[ωB97M-V/SMD//B3LYP-D4 with no outer waters] [MoOF3(OH)(H2O)]- in aqueous media, distorted octahedral, S = 1/2: minimum molybdenum–fluorine Wiberg bond index = 0.50, largest Mo–F Wiberg bond order = 0.54, Wiberg bond index for Mo–O(oxido) = 1.87, WBI of the Mo–O(hydroxide) bond = 0.70, WBI(Mo–OH₂) = 0.14
[ωB97M-V/SMD//B3LYP-D4 with no outer waters] aqueous [MoF3(H2O)3], octahedral, quartet: minimum molybdenum–fluorine Wiberg bond index = 0.51, largest Mo–F Wiberg bond order = 0.52, WBI(Mo–OH₂) = 0.28
[ωB97M-V/SMD//B3LYP-D4 with no outer waters] [MoF2(OH)2(H2O)2]- in aqueous media, geometry: octahedral, multiplicity: 4: minimum molybdenum–fluorine Wiberg bond index = 0.41, largest Mo–F Wiberg bond order = 0.47, min. Mo–O(hydroxo) Wiberg bond order (WBO) = 0.52, largest Mo–hydroxide Wiberg bond order = 0.58, lowest Mo–H2O bond order (Wiberg) = 0.24, maximum Mo–OH₂ Wiberg bond index = 0.26
[ωB97M-V/SMD//B3LYP-D4 with no outer waters] aqueous [MoOF5(OH)]²⁻, pentagonal bipyramidal, singlet: minimum molybdenum–fluorine Wiberg bond index = 0.41, largest Mo–F Wiberg bond order = 0.54, Wiberg bond index for Mo–O(oxido) = 1.84, WBI of the Mo–O(hydroxide) bond = 0.73
[ωB97M-V/SMD//B3LYP-D4 with no outer waters] [MoF3(OH)3]²⁻ dissolved in water, six-coordinate octahedral, total spin 1 (remark: a species may have a lower form): minimum molybdenum–fluorine Wiberg bond index = 0.41, largest Mo–F Wiberg bond order = 0.47, min. Mo–O(hydroxo) Wiberg bond order (WBO) = 0.54, largest Mo–hydroxide Wiberg bond order = 0.73